First-principles data

Cs2CoCrS4 [Fddd]
functional: r2SCAN+rVV10 shifted to the HSE06 gap
refractive index at 589 nm (along a): 2.63
refractive index at 589 nm (along b): 2.10
refractive index at 589 nm (along c): 2.20

Ti3O3N2 [Cmcm], interstitial Ti, in equilibrium with the phases into which the crystal would decompose
functional: r2SCAN with HSE06 band edges
remark: further charges may be stable
formation energy with Fermi level in mid gap: -0.51 eV

rhombohedral Mg2Ir3Ga2 [R-3m]
functional: r²SCAN
energy above hull: 98 meV/atom

hexagonal TiCrSi [P-62m]
functional: r²SCAN
elastic constant (C33): 209 GPa

orthorhombic Sc2TeS2 [Immm], Te self-interstitial (Te_i)
functional: HSE
remark: further charges may be stable
transition level above valence band (+4/0): 0.02 eV
transition level below conduction band (+4/0): 1.51 eV

Zr3Ir2Pd [Cmmm]
functional: r²SCAN
field gradient Vzz (Ir): -4.72 ×10²¹ V/m²
field gradient's asymmetry (Ir): 0.14
quadrupole coupling size (Ir): 93.1 MHz
highest NQR line (Ir): 46.7 MHz

Sr2La3Ti2O10 [Pm]
functional: r2SCAN+U
electrons per atom (filled shells, O 2p): 5.0
band centre from the valence band top (filled shells, O 2p): -4.64 eV

tetragonal La2IrPd3Al4 [P-4m2]
functional: r²SCAN
quadrupole coupling size (Ir): 139 MHz
highest NQR line (Ir): 69.4 MHz

orthorhombic BaFeSi4O10 [P21212], 300 K
functional: r2SCAN+U
median speed (heat carriers along the worst direction): 1.6 km/s

GaN covered by Al0.7Sc0.3O1.5
functional: r²SCAN
remark: a learned potential made the glass
insulator density: 3.174 g/cm³
insulator's optical permittivity: 3.107

tetragonal TaMn2Al5 [I4/mmm]
functional: r2SCAN + SOC
orbital moments (spins along c, Mn): 0.030 μB
orbital moments (spins along a, Ta): -0.015 μB
orbital moments (spins along a, Mn): 0.028 μB

monoclinic NbS3 [P21/m]
functional: r2SCAN+rVV10
daylight through a 10 nm film: 52 %